Calculated properties

Si0.5Ge0.5(100)-(2×1), with one H on each dimer atom, band of the Si-H stretch of SiH bonded to three Ge (mixed with the Si-H stretch of SiH bonded to two Ge and Si; one mode per cell), 1.2 nm² cell / rev-vdW-DF2 (remark: one random arrangement of the alloy) / ⟨d⟩ of the stretching bonds 1.505 angstrom